Ca2ScIn2GaO8 (space group Pmc21) by HSE => magnetic moment 0.00 μB/atom
chalcopyrite cadmium germanium phosphide by harmonic phonons in HSE06 (as a correction to r²SCAN's) => HSE06 mean phonon frequency ⟨ω⟩ 226 cm-1, HSE06 zero-point energy 42.0 meV/atom, HSE06 frequency of the softest primitive-cell-doubling mode (negative values denote imaginary frequencies) 57 cm-1, maximum phonon frequency (HSE06) 404 cm-1
gallium rhodium oxide GaRh3O6 (space group R3) by r²SCAN => bulk modulus K 244 GPa
NaGa4N4H (space group P3m1), (11-20) surface by r²SCAN => specific surface energy 1.68 J/m2
cesium cadmium telluride Cs2Cd2Te3 (space group P41212) by r²SCAN+rVV10 => volume per atom 41.2 A^3/atom
CoAsTe (space group P213), (210) surface, no spin by r²SCAN => specific surface energy 1.11 J/m2
As5B3Mo (space group P3m1), temperature: 300, mass of: Mo, mass: 184.0 by Boltzmann equation in r²SCAN, with Mo's mass set to 184 => Tr(κph)/3 at T = 300 K from the phonon Boltzmann equation at the r2SCAN level, with one atomic species assigned a different mass 78.64 W/(m K), lattice thermal conductivity along the most conductive direction at 300 K (BTE, r2SCAN, atomic mass of one element changed) 104.58 W/(m K), smallest principal component of the lattice thermal conductivity tensor at 300 K from the Boltzmann transport equation with r²SCAN and a modified mass for one element 26.75 W/(m K), ratio of maximum to minimum directional lattice thermal conductivity at 300 K from the Boltzmann transport equation with r2SCAN and an altered atomic mass for one element 3.91, isotopically pure average lattice thermal conductivity at 300 K (r2SCAN, BTE, one element's mass changed) 85.33 W/(m K), mean relative phonon linewidth at 300 K (BTE, r2SCAN, one element's mass changed) 0.10 %
ordered WSe1.5S0.5(01-12) surface (space group R3m) by r²SCAN+rVV10 (remark: may be polar) => specific surface energy 1.47 J/m2
Y-Au-Al compound Y2Au3Al5 (space group Ibam) by r²SCAN => ρ(300 K) for 8 nm × 8 nm wire from r2SCAN 45.5 μΩ·cm
double perovskite MoO6Sr2Ti (space group Fm-3m) by r²SCAN => magnetic moment 0.00 μB/atom
Ta2Zn3Al14Si (space group R-3m) by r²SCAN => formation energy -0.01 eV per atom
cesium tin(IV) iodide double perovskite by r²SCAN with the gap of HSE06, with independent particles => k (film, λ = 193 nm) 0.96, film refractive index at 193 nm 2.23
Be2GeSiN4 (space group I-4) by r²SCAN with independent particles and HSE06's gap, at long wavelengths => independent-particle birefringence Δn in the long-wavelength limit 0.000, static refractive index in the independent-particle approximation 2.10
ordered Hf0.5Zr0.5O2 (space group P2/c) by r²SCAN => volume per atom 12.4 A^3/atom
AlAs3In4Li2Se4 (space group Cmc21) by r²SCAN+rVV10 => volume per atom 26.1 A^3/atom
AgAlSi2AsP3 (space group P1) by r²SCAN => volumetric mass density 3.69 g/cm^3, E_hull (compound itself excluded from the hull) 12 meV/atom, cohesive energy 3.88 eV per atom